Simulation summary

- (0001) face of beta-Si3N4 carrying 6.0 NH2 and 6.0 NH groups per square nanometer, etch step (*N)2(*NH)Ge(NH2) + HF(g) + H2O(g) → (*N)2(*NH)GeF + H2O(g) + NH3(g) (HF replacing NH2, with H2O as the proton's relay; Ge in place of the reacting Si atom), in-plane cell area of 1.50 nm²: rev-vdW-DF2//r²SCAN+rVV10 (remark: not checked against measurements) E(slab with both reactants co-adsorbed) − E(slab) − ΣE(isolated molecules) -1.43 eV
- α-cristobalite SiO2(101) with 4.9 Si-CH3 per nm², etch step (*O)3Si(CH3) + HF(g) + NH3(g) → (*O)2SiF(CH3) + *OH + NH3(g) (HF breaking the Si-O back bond, with NH3 as the proton's relay), 1.63 nm² cell: HSE06-D3(BJ)//r²SCAN+rVV10 with a CCSD(T) cluster correction (remark: not checked against measurements) E(slab with both reactants co-adsorbed) − E(slab) − ΣE(isolated molecules) -0.85 eV, ΣE(isolated products) − ΣE(isolated reactants) 0.13 eV, reaction energy ΔE_r (free reactants to adsorbed products, desorption excluded) 0.00 eV